monoclinic La<sub>8</sub>CoRhAu<sub>2</sub> (P2/m, no. 10); r2SCAN meta-GGA; 5d-projected local density of states at the Fermi level per eV per lanthanum atom 1.19; 4f-projected local density of states at the Fermi level per eV per lanthanum atom 0.12; 3d-projected local density of states at the Fermi level per eV per cobalt atom 0.31; 4d-projected local density of states at the Fermi level per eV per rhodium atom 0.16; 5d-projected local density of states at the Fermi level per eV per gold atom 0.074
hexagonal Y<sub>3</sub>NiAl<sub>3</sub>Si<sub>2</sub> (P-62m, no. 189); r2SCAN meta-GGA; 4d-projected local density of states at the Fermi level per eV per yttrium atom 0.51; 3d-projected local density of states at the Fermi level per eV per nickel atom 0.61; 3p-projected local density of states at the Fermi level per eV per aluminum atom 0.23; 3p-projected local density of states at the Fermi level per eV per silicon atom 0.18
hexagonal Y<sub>2</sub>RhGa<sub>3</sub> (P6<sub>3</sub>/mmc, no. 194); r2SCAN meta-GGA; 4d-projected local density of states at the Fermi level per eV per yttrium atom 0.63; 4d-projected local density of states at the Fermi level per eV per rhodium atom 0.70; 4s-projected local density of states at the Fermi level per eV per gallium atom 0.046; 4p-projected local density of states at the Fermi level per eV per gallium atom 0.18
Zr2Ag2GeSiAs2 (P-4m2); r2SCAN meta-GGA; 4p-projected local density of states at the Fermi level per eV per arsenic atom 0.11
Ce2Ni3Si5 (Ibam); r2SCAN meta-GGA; 5d-projected local density of states at the Fermi level per eV per cerium atom 0.28; 4f-projected local density of states at the Fermi level per eV per cerium atom 1.99; 3d-projected local density of states at the Fermi level per eV per nickel atom 0.28; 3p-projected local density of states at the Fermi level per eV per silicon atom 0.13
orthorhombic HfTa<sub>4</sub>Nb<sub>2</sub> (Ama2, no. 40); r2SCAN meta-GGA; 5d-projected local density of states at the Fermi level per eV per hafnium atom 0.47; 5d-projected local density of states at the Fermi level per eV per tantalum atom 0.60; 4d-projected local density of states at the Fermi level per eV per niobium atom 0.44
tetragonal La<sub>6</sub>MgAg (I4/mmm, no. 139); r2SCAN meta-GGA; 5d-projected local density of states at the Fermi level per eV per lanthanum atom 0.93; 4f-projected local density of states at the Fermi level per eV per lanthanum atom 0.095; 4d-projected local density of states at the Fermi level per eV per silver atom 0.080
hexagonal Ca<sub>2</sub>YZn<sub>6</sub> (P6/mmm, no. 191); r2SCAN meta-GGA; 3d-projected local density of states at the Fermi level per eV per calcium atom 0.82; 4d-projected local density of states at the Fermi level per eV per yttrium atom 1.48; 3d-projected local density of states at the Fermi level per eV per zinc atom 0.009
hexagonal Sc<sub>10</sub>Ga<sub>3</sub>As<sub>3</sub> (P-62m, no. 189); r2SCAN meta-GGA; 3d-projected local density of states at the Fermi level per eV per scandium atom 0.61; 4s-projected local density of states at the Fermi level per eV per gallium atom 0.005; 4p-projected local density of states at the Fermi level per eV per gallium atom 0.14; 4s-projected local density of states at the Fermi level per eV per arsenic atom 0.005; 4p-projected local density of states at the Fermi level per eV per arsenic atom 0.041
rhombohedral Sr<sub>2</sub>Mg<sub>15</sub>In<sub>2</sub> (R-3m, no. 166); r2SCAN meta-GGA; 4d-projected local density of states at the Fermi level per eV per strontium atom 0.75; 5s-projected local density of states at the Fermi level per eV per indium atom 0.031; 5p-projected local density of states at the Fermi level per eV per indium atom 0.34
tetragonal ordered YPt<sub>2</sub>In<sub>0.5</sub>Ga<sub>1.5</sub> (P-4m2, no. 115); r2SCAN meta-GGA; 4d-projected local density of states at the Fermi level per eV per yttrium atom 0.73; 5d-projected local density of states at the Fermi level per eV per platinum atom 0.23; 5s-projected local density of states at the Fermi level per eV per indium atom 0.054; 5p-projected local density of states at the Fermi level per eV per indium atom 0.59; 4s-projected local density of states at the Fermi level per eV per gallium atom 0.043; 4p-projected local density of states at the Fermi level per eV per gallium atom 0.45
trigonal Cr<sub>2</sub>C (P-3m1, no. 164); r2SCAN meta-GGA; 3d-projected local density of states at the Fermi level per eV per chromium atom 0.99; 2p-projected local density of states at the Fermi level per eV per carbon atom 0.11